First-principles data

Crystal & Symmetry & Case & Theory & Result \\
\hline
KCr$_{2}$F$_{6}$ & #2 & gap: HSE06, wavelength: 589, thickness: 500 & r²SCAN+U & calculated Kane energy at the minimum direct band gap 0.03 eV \\
Ni$_{6}$Ge$_{2}$B & #189 & - & r2SCAN & crystallographic density D$_{x}$ 8.81 g cm⁻³; energy relative to competing phases -5 meV/atom; cohesion energy 4.93 eV/atom; Fermi-level density of states 0.48 per eV per atom \\
Li$_{4}$MnOBr$_{4}$ & #156 & - & r2SCAN & crystallographic density D$_{x}$ 3.71 g cm⁻³; energy relative to competing phases 76 meV/atom; cohesion energy 3.47 eV/atom \\
HfMnPt$_{2}$ & #139 & - & r2SCAN & calculated bandgap energy 0.00 eV \\
La$_{2}$EuO$_{2}$F$_{4}$ & #164 & - & r2SCAN & formation enthalpy -4.13 eV/atom \\
MgH(BH4) & I-4 & - & r2SCAN & volume per atom 11.1 Å^3/atom \\
Cs$_{2}$KSmCl$_{6}$ & #225 & - & r²SCAN+rVV10 & crystallographic density D$_{x}$ 3.17 g cm⁻³; energy relative to competing phases 23 meV/atom \\
hexagonal cesium manganese fluoride & - & - & HSE06 & HSE06 band gap reduction on ferromagnetic spin alignment 0.99 eV; E$_{g}$ (HSE06, FM) 4.70 eV \\
Ba2YIrO6 & Fm-3m & - & r2SCAN & crystallographic density D$_{x}$ 7.42 g cm⁻³; energy relative to competing phases -68 meV/atom; cohesion energy 5.87 eV/atom; Fermi-level density of states 0.30 per eV per atom \\
Mn3Mo3O8 & C2/m & - & r²SCAN+U & volume per atom 12.2 Å^3/atom \\
CuMnF$_{6}$ & #2 & - & PBE & magnetisation μ$_{0M}$ 0.23 T \\
AgTiF$_{6}$ & #2 & - & r2SCAN & largest atom-resolved magnetic moment 0.61 μB; magnetisation μ$_{0M}$ 0.00 T; lowest energy among non-FM spin configurations, referenced to FM -5 meV per magnetic atom \\